First-principles data

DD-r2SCAN predicts that S on O's site in monoclinic HfO2 [P21/c] (on the O site with 3 Hf neighbours at a mean 2.08 Å, net spin 1 μB at charge +1 and 0 μB at charge 0) (remark: it has rearranged away from the named sites; one charge is never the lowest (negative U); the host also self-traps holes; such values missed their lab check) has an emission width at 0 K (hole capture at charge 0) of 0.45 eV.